Computed values

DFT-r2SCAN gives MgInP8 (P-1) a net magnetization of 0.0 Bohr magnetons per atom.

r²SCAN+D4 gives H3IS (R3m, #160) a net magnetization of 0.0 Bohr magnetons per atom.

vdW-DF-cx gives MgSnTe2 (P4/mmm) a net magnetization of 0.0 Bohr magnetons per atom.

r²SCAN+rVV10 predicts that Mo3S4Se2 (Amm2, #38) has a net magnetization of 0.0 Bohr magnetons per atom.

DFT-r2SCAN predicts that eitelite C2MgNa2O6 has a net magnetization of 0.0 Bohr magnetons per atom.

rev-vdW-DF2 predicts that BrISn (Pnma, #62) has a net magnetization of 0.0 Bohr magnetons per atom.

DFT-r2SCAN predicts that ClIrO2 (Cmcm, #63) (remark: the magnetic order is undecided) has a net magnetization of 0.1 Bohr magnetons per atom.

DFT-r2SCAN gives Ba3Ga4Mg4 (I4/mmm, #139) a net magnetization of 0.0 Bohr magnetons per atom.

DFT-HSE06 predicts that CaCs2F6Ge (Fm-3m, #225) has a net magnetization of 0.0 Bohr magnetons per atom.

r²SCAN+rVV10 gives ferroelectric CsH2O4P a net magnetization of 0.0 Bohr magnetons per atom.

DFT-r2SCAN gives scheelite-type O4VY (I41/a, #88) a net magnetization of 0.0 Bohr magnetons per atom.

r²SCAN+rVV10 predicts that Ag2Hg(CN)2Br2 (P4mm) has a net magnetization of 0.0 Bohr magnetons per atom.

DFT-r2SCAN predicts that Hg2AuTaF6 (P-31m) has a net magnetization of 0.0 Bohr magnetons per atom.

DFT-PBEsol predicts that HfTaTc (Cmcm, #63) has a net magnetization of 0.0 Bohr magnetons per atom.

DFT-r2SCAN gives trigonal Ge2Sr a net magnetization of 0.0 Bohr magnetons per atom.

DFT-r2SCAN predicts that GeO4Th (I41/a, #88) has a net magnetization of 0.0 Bohr magnetons per atom.

DFT-r2SCAN gives AlCaGaSi2 (P3m1, #156) a net magnetization of 0.0 Bohr magnetons per atom.

DFT-HSE06 predicts that TeO2 (P62) has a net magnetization of 0.0 Bohr magnetons per atom.

DFT-r2SCAN predicts that CuS3ScSr (Cmcm, #63) has a net magnetization of 0.0 Bohr magnetons per atom.

DFT-r2SCAN predicts that Na3Li3Al2F12 (Ia-3d) has a net magnetization of 0.0 Bohr magnetons per atom.

r²SCAN+D4 predicts that Cl4GaN5S5 (P1, #1) has a net magnetization of 0.0 Bohr magnetons per atom.

r²SCAN+rVV10 predicts that cubic Cs2I6Ti has a net magnetization of 0.0 Bohr magnetons per atom.

r²SCAN+rVV10 predicts that AsLi2SbTe4 (R-3m, #166) has a net magnetization of 0.0 Bohr magnetons per atom.

r²SCAN+rVV10 predicts that I5KO13 (P1, #1) has a net magnetization of 0.0 Bohr magnetons per atom.